With r²SCAN+rVV10, we obtain for PdTeO₃ (space group No. 11) (+2% isotropic strain within the (001) plane) a maximum first-shell Te–neighbour separation r_max of 1.961 Å and a strain perpendicular to the (001) plane of -1.767 %.
Calculations on BeZnSeTe (space group Pmm2) (-3% biaxial strain in the (010) plane) with DFT (r2SCAN) yield a maximum first-shell Te–neighbour separation r_max of 2.555 Å and a strain perpendicular to the (010) plane of 2.033 %.